DFT results

compound & space group & system & functional & remark & result \\
\hline
ordered NiGe$_{0.25}$Si$_{0.75}$ & R3 & +1% biaxial strain in the (0001) plane & GGA-PBEsol & - & density of states within about 0.2 eV of the Fermi level 0.341 states/eV per atom; energy relative to the unstrained cell 1.862 meV/atom; mean in-plane stress, positive in tension 2.505 GPa \\
Cu3Au-type HfRh$_3$ & - & - & AM05 & - & density of states within about 0.2 eV of the Fermi level 0.883 states/eV per atom; mean Fermi velocity 4.316 10⁵ m/s \\
TiSe$_2$ & P4$_2$/nmc & at 8 GPa & GGA-PBEsol & doubtful & density of states within about 0.2 eV of the Fermi level 0.315 states/eV per atom \\
Pt2GeSi & P21/m & -0.5% biaxial strain in the (001) plane & GGA-PBEsol & - & density of states within about 0.2 eV of the Fermi level 0.247 states/eV per atom; energy relative to the unstrained cell 0.762 meV/atom; mean in-plane stress, positive in tension -1.314 GPa \\
Pt & Fm$\bar{3}$m & - & PBE+SOC & - & density of states within about 0.2 eV of the Fermi level 1.656 states/eV per atom; mean Fermi velocity 3.832 10⁵ m/s \\
ZrMo2HfSi4 & Pmm2 & at 4 GPa & GGA-PBE & - & density of states within about 0.2 eV of the Fermi level 0.408 states/eV per atom \\
SnCd$_2$Te$_3$ & I4/mmm & - & GGA-PBEsol & - & density of states within about 0.2 eV of the Fermi level 0.279 states/eV per atom \\
Ti2CS2 & I4/mmm & - & PBE+D3(BJ) & doubtful & density of states within about 0.2 eV of the Fermi level 0.254 states/eV per atom \\
RuCo$_3$ & C2/m & on the lattice of FeCo3 & GGA-PBEsol & - & density of states within about 0.2 eV of the Fermi level 1.557 states/eV per atom; mean Fermi velocity 2.570 10⁵ m/s; spin polarisation near the Fermi level -9.72 %; largest spin moment on one atom 1.089 μB \\
PbH2 & P42/mnm & at 16 GPa & GGA-PBEsol & - & density of states within about 0.2 eV of the Fermi level 0.126 states/eV per atom \\
VW$_2$ & Fmmm & +0.8% biaxial strain in the (001) plane & RPBE & - & density of states within about 0.2 eV of the Fermi level 0.596 states/eV per atom; mean Fermi velocity 5.735 10⁵ m/s; energy relative to the unstrained cell 2.455 meV/atom; mean in-plane stress, positive in tension 3.265 GPa \\
MgLu4Pd2Zn & R-3m & +2.4% biaxial strain in the (0001) plane & WC & - & density of states within about 0.2 eV of the Fermi level 0.561 states/eV per atom \\
La$_2$VMnS$_6$ & Fm$\bar{3}$m & - & GGA-PBEsol & not the ground state & density of states within about 0.2 eV of the Fermi level 0.643 states/eV per atom; spin polarisation near the Fermi level 57.72 %; largest spin moment on one atom 3.105 μB \\
Cu$_5$Zn & P$\bar{3}$m1 & +2.4% biaxial strain in the (11-20) plane, other dimensions held & GGA-PBEsol & - & density of states within about 0.2 eV of the Fermi level 0.302 states/eV per atom; mean in-plane stress, positive in tension 7.200 GPa \\
CoAg & P4/nmm & - & GGA-PBE & - & density of states within about 0.2 eV of the Fermi level 0.772 states/eV per atom; mean Fermi velocity 3.653 10⁵ m/s; spin polarisation near the Fermi level -56.40 %; shear modulus (Hill average) 43.63 GPa; Young's modulus (Hill average) 116.6 GPa; elastic constant C11 170.8 GPa \\
VPtSSe$_3$ & P3m1 & +0.8% biaxial strain in the (0001) plane & DFT-LDA & - & density of states within about 0.2 eV of the Fermi level 0.416 states/eV per atom; spin polarisation near the Fermi level 76.75 %; largest spin moment on one atom 1.310 μB \\
2H-Ag & - & +0.5% uniaxial strain along [0001] & SCC-DFTB (tight binding) & - & density of states within about 0.2 eV of the Fermi level 0.353 states/eV per atom; mean Fermi velocity 10.80 10⁵ m/s; energy relative to the unstrained cell 0.208 meV/atom; uniaxial stress, positive in tension 0.428 GPa \\
nickeline (NiAs) & - & - & r2SCAN meta-GGA & - & density of states within about 0.2 eV of the Fermi level 0.534 states/eV per atom; mean Fermi velocity 5.658 10⁵ m/s \\
InGaNSb & R3m & - & r2SCAN+D3(BJ) & - & density of states within about 0.2 eV of the Fermi level 0.154 states/eV per atom \\
BiS$_3$ & R3m & - & PBE+D3(BJ) & - & density of states within about 0.2 eV of the Fermi level 0.546 states/eV per atom; mean Fermi velocity 3.960 10⁵ m/s \\
1T-PtSe$_2$ & - & - & r2SCAN+D3(BJ) & - & density of states within about 0.2 eV of the Fermi level 0.158 states/eV per atom; mean Fermi velocity 3.380 10⁵ m/s \\
ordered MnSe$_{0.5}$Te$_{0.5}$ & P$\bar{6}$m2 & -3.6% uniaxial strain along [0001], other dimensions held & AM05 & doubtful & density of states within about 0.2 eV of the Fermi level 0.357 states/eV per atom \\
ordered Si$_{0.5}$Sn$_{0.5}$ & I$\bar{4}$m2 & - & GGA-PBE & - & density of states within about 0.2 eV of the Fermi level 0.418 states/eV per atom; mean Fermi velocity 12.05 10⁵ m/s \\
FeBiSbTe4 & - & sheet & GGA-PBE & - & density of states within about 0.2 eV of the Fermi level 0.600 states/eV per atom; largest spin moment on one atom 3.083 μB \\
B2 TaRu & Pm$\bar{3}$m & - & GGA-PBEsol & - & density of states within about 0.2 eV of the Fermi level 1.496 states/eV per atom; mean Fermi velocity 3.475 10⁵ m/s \\
Co$_2$TiAl$_4$ & Cm & -0.75% uniaxial strain along [001] & GGA-PBEsol & - & density of states within about 0.2 eV of the Fermi level 0.668 states/eV per atom; energy relative to the unstrained cell 0.301 meV/atom; uniaxial stress, positive in tension -0.896 GPa \\
hexagonal Ni$_2$In & P6$_3$/mmc & - & revTPSS & - & density of states within about 0.2 eV of the Fermi level 0.685 states/eV per atom \\
D022 TaAl$_3$ & - & - & r2SCAN meta-GGA & - & density of states within about 0.2 eV of the Fermi level 0.134 states/eV per atom \\
Ni$_2$CuSn & R3m & +2% biaxial strain in the (0001) plane, other dimensions held & GGA-PBEsol & - & density of states within about 0.2 eV of the Fermi level 0.530 states/eV per atom; energy relative to the unstrained cell 11.90 meV/atom; mean in-plane stress, positive in tension 7.166 GPa \\
Pt$_6$PbSi$_2$ & P$\bar{6}$ & on the lattice of Pt6GeSi2 & r2SCAN meta-GGA & - & density of states within about 0.2 eV of the Fermi level 0.167 states/eV per atom \\
CaAl2Si2 & P-3m1 & on the lattice of SrAl2Si2 & vdW-DF-C09 & - & density of states within about 0.2 eV of the Fermi level 0.119 states/eV per atom \\
Pd2Pb3 & P-3m1 & - & LDA (VWN) & - & density of states within about 0.2 eV of the Fermi level 0.447 states/eV per atom \\